DFT results

Crystal, Space group, System, Theory, Cell volume per atom [Å3/atom]
monoclinic SnSi4O9, "C2, No. 5", -, MACE-MPA-0 (machine-learned potential), 11.5
orthorhombic Ca2Rh2Zn, "Immm, No. 71", -, PET-OMAD-S (machine-learned potential), 19.7
orthorhombic Y2S2Se, "Immm, No. 71", -, r²SCANh+SOC, 27.6
tetragonal Rb3AuI2, "I4/mmm, No. 139", -, r²SCAN-L, 47.4
tetragonal Nb3Al2, "P4/mbm, No. 127", -, MACE-MPA-0 (machine-learned potential), 17.2
tetragonal ordered Ge0.5Si0.5C, "P-4m2, No. 115", under biaxial strain of +3% in the (001) plane, GFN1-xTB (tight binding), 12.2
BeTe, F-43m, -1.2% biaxial strain in the (110) plane, r²SCAN+D3(BJ), 21.8
trigonal LaPtSbO6, "P312, No. 149", under biaxial strain of +1.6% in the (0001) plane, DFT-PBEsol, 14.0
orthorhombic Ca5MgGe2O2, "Imm2, No. 44", -, MACE-MPA-0 (machine-learned potential), 20.7
Cd4S2TeSe, I-4m2, -, DFT-HSE06, 23.0
tetragonal ordered Ge0.25Si0.75, "P-4m2, No. 115", +0.8% strain applied along the [100] axis, GFN1-xTB (tight binding), 22.6
tetragonal La2MgZnN, "P4/mmm, No. 123", P = 3 GPa, DFT (LDA), 20.5